At the PET-MAD-S 1.6+D3(BJ) (machine-learned potential) level, monoclinic InSe (space group C2/m) (+3.6% biaxial strain in the (001) plane, other dimensions held) (remark: doubtful: it relaxed to a cell whose proportions differ from the given one's by over 8%) shows a minimum optical phonon frequency ω_min at the Γ point (imaginary modes negative) of 62.78 cm^-1.

According to SevenNet-0 (machine-learned potential), cubic Li3Cu intermetallic (space group Pm-3m, cubic) has a minimum optical phonon frequency ω_min at the Γ point (imaginary modes negative) of 189.0 cm^-1.